Simulation summary

Within HSE06, monoclinic BaGeAs2O8 (space group C2/m) (+1.6% biaxial strain in the (001) plane) is found to have an energy at which optical absorption first reaches 10 per micrometre of 6.079 eV, a 589 nm reflectivity of 7.435 %, a refractive index at 589 nm of 1.750, a k at 589 nm of 0.000, a refractive index at 193 nm of 2.096 and a k at 193 nm of 0.243.
CaSbO3 (space group R-3) was studied in r2SCAN, where its energy at which optical absorption first reaches 10 per micrometre equals 2.478 eV, its 589 nm reflectivity equals 20.31 %, its refractive index at 589 nm equals 2.641, its k at 589 nm equals 0.000, its refractive index at 193 nm equals 2.011 and its k at 193 nm equals 1.078.
orthorhombic HfO3 (space group Cmcm) (-1% biaxial strain in the (010) plane) was studied in rev-vdW-DF2, where its energy at which optical absorption first reaches 10 per micrometre equals 5.501 eV, its 589 nm reflectivity equals 12.97 %, its refractive index at 589 nm equals 2.126, its k at 589 nm equals 0.000, its refractive index at 193 nm equals 3.038 and its k at 193 nm equals 0.437.
Within HSE06, rhombohedral Sn2Ca3GeF18 (space group R32) is found to have an energy at which optical absorption first reaches 10 per micrometre of 8.696 eV, a 589 nm reflectivity of 2.630 %, a refractive index at 589 nm of 1.387, a k at 589 nm of 0.000, a refractive index at 193 nm of 1.464 and a k at 193 nm of 0.000.
Within GW (G0W0 from PBEsol), rhombohedral elemental sulfur (-1.5% biaxial strain in the (11-20) plane) is found to have an energy at which optical absorption first reaches 10 per micrometre of 4.575 eV, a 589 nm reflectivity of 16.48 %, a refractive index at 589 nm of 2.366, a k at 589 nm of 0.000, a refractive index at 193 nm of 2.259 and a k at 193 nm of 1.499. Experimentally, unstrained S (α, orthorhombic, Fddd) has a refractive index of 2.0377 (at 589 nm, orthorhombic).
tetragonal GeTiO3 (space group P4mm) (on the lattice of GeZrO3) was studied in HLE17, where its energy at which optical absorption first reaches 10 per micrometre equals 2.799 eV, its 589 nm reflectivity equals 18.40 %, its refractive index at 589 nm equals 2.503, its k at 589 nm equals 0.000, its refractive index at 193 nm equals 2.300 and its k at 193 nm equals 1.575.
Within PBEsol, cubic RhLiCs2F6 (space group Fm-3m) is found to have an energy at which optical absorption first reaches 10 per micrometre of 4.991 eV, a 589 nm reflectivity of 8.077 %, a refractive index at 589 nm of 1.792, a k at 589 nm of 0.044, a refractive index at 193 nm of 1.998 and a k at 193 nm of 1.730.
trigonal TaLaN2O (space group P3221) was studied in HLE17, where its energy at which optical absorption first reaches 10 per micrometre equals 1.696 eV, its 589 nm reflectivity equals 34.87 %, its refractive index at 589 nm equals 3.500, its k at 589 nm equals 1.117, its refractive index at 193 nm equals 1.919 and its k at 193 nm equals 1.282.
Within TPSSh, tetragonal tellurium(VI) oxide (space group P-421c) is found to have an energy at which optical absorption first reaches 10 per micrometre of 2.487 eV, a 589 nm reflectivity of 19.14 %, a refractive index at 589 nm of 2.522, a k at 589 nm of 0.267, a refractive index at 193 nm of 1.942 and a k at 193 nm of 0.597.
Within HSE06, orthorhombic TlCs2PO4 (space group Imm2) is found to have an energy at which optical absorption first reaches 10 per micrometre of 5.035 eV, a 589 nm reflectivity of 7.266 %, a refractive index at 589 nm of 1.738, a k at 589 nm of 0.000, a refractive index at 193 nm of 2.046 and a k at 193 nm of 0.444.
Within r2SCAN0, cubic methane (space group I-43m) is found to have an energy at which optical absorption first reaches 10 per micrometre of 10.79 eV, a 589 nm reflectivity of 2.537 %, a refractive index at 589 nm of 1.379, a k at 589 nm of 0.000, a refractive index at 193 nm of 1.443 and a k at 193 nm of 0.000.
rhombohedral WMn3O6 (space group R-3) was studied in r2SCAN+rVV10 (remark: not the ground state), where its energy at which optical absorption first reaches 10 per micrometre equals 1.387 eV, its 589 nm reflectivity equals 22.02 %, its refractive index at 589 nm equals 2.087, its k at 589 nm equals 1.085, its refractive index at 193 nm equals 2.102 and its k at 193 nm equals 0.947.